Calculated properties

TiMo3N2 [Imm2] (-1% biaxial strain in the (001) plane) was studied in DFT (PBE), where its density of states within about 0.2 eV of the Fermi level equals 0.396 states/eV per atom, its energy relative to the unstrained cell equals 4.503 meV/atom and its mean in-plane stress, positive in tension equals -5.909 GPa.

PdLi$_2$ [P6/mmm, no. 191] was studied in r2SCAN meta-GGA, where its density of states within about 0.2 eV of the Fermi level equals 0.226 states/eV per atom and its mean Fermi velocity equals 8.976 10⁵ m/s.

Nb$_2$HfN$_3$ [I4/mmm, no. 139] was studied in DFT (PBE), where its density equals 10.06 g/cm³, its mean distance to the nearest neighbour equals 2.188 Å, its lattice constant a equals 3.149 Å, its lattice constant c equals 13.53 Å and its mean distance from the Hf site to its 6 nearest neighbours equals 2.210 Å.

NiMgO$_2$ [R-3m, no. 166] was studied in DFT (PBE), where its density equals 5.057 g/cm³, its mean distance to the nearest neighbour equals 2.110 Å, its lattice constant a equals 3.012 Å, its lattice constant c equals 14.42 Å and its mean distance from the Ni site to its 6 nearest neighbours equals 2.121 Å.